DFT results

| crystal | symmetry | system | method | remark | binding energy of interstitial sulfur to the vacancy excluding ZPE (positive for attraction) [eV] | ZPE-corrected binding energy of interstitial sulfur to the vacancy (positive for attraction) [eV] |
|---|---|---|---|---|---|---|
| MoSi2 | I4/mmm | V_Mo–S complex, S coordinated by 5 Si | r²SCAN | not checked against measurements | 4.77 | 4.79 |
| TaSi2 | P6222 | S trapped at a vacancy of Ta, S next to 5 Si and 1 Ta | r²SCAN | not checked against measurements | 3.82 | 3.83 |